{"formula": "trigonal K3V3O8", "sg": "P-3m1", "xc": "r2SCAN+U", "stiffness coefficient c11 [GPa]": 151, "stiffness coefficient c12 [GPa]": 47.2, "stiffness coefficient c13 [GPa]": 15.8, "stiffness coefficient c33 [GPa]": 102, "stiffness coefficient c44 [GPa]": 20.5, "stiffness coefficient c14 [GPa]": -4.2}
{"formula": "tetragonal MgNiAl5", "sg": "P4/mmm", "xc": "r2SCAN", "Ni 3d orbital occupancy per atom": 8.9, "occupied Ni 3d band centre relative to E_F [eV]": -2.89, "Al 3p orbital occupancy per atom": 2.3, "occupied Al 3p band centre relative to E_F [eV]": -3.97}